Computed values

r2SCAN run on ZnSrOS (space group Pnma) finished: average volume of strontium atoms by Bader partitioning = 18.3 Å^3, average volume of zinc atoms by Bader partitioning = 12.6 Å^3, average volume of oxygen atoms by Bader partitioning = 16.2 Å^3, average volume of sulfur atoms by Bader partitioning = 30.9 Å^3